Formula & Functional & Remark & Electronic energy change of the reaction, ΔE [eV] & Thermodynamic driving force as ΔG of reaction at 200 °C, each gas at 1 bar [eV] & Thermodynamic driving force as ΔG of reaction at 300 °C, each gas at 1 bar [eV] & Thermodynamic driving force as ΔG of reaction at 400 °C, each gas at 1 bar [eV] \\
\hline
reaction Mo((CH3)3CN)2Cl2(g) + 2 AlH3(N(CH3)3)(g) → Mo(s) + 2 AlCl(g) + 3/2 CH3C(CH2)CH3(g) + 2 N(CH3)3(g) + 2 HCN(g) + 5 H2(g) & optB88-vdW//rev-vdW-DF2 & this method missed its lab check, putting depositions too far uphill & 6.97 & -0.29 & -1.61 & -2.94 \\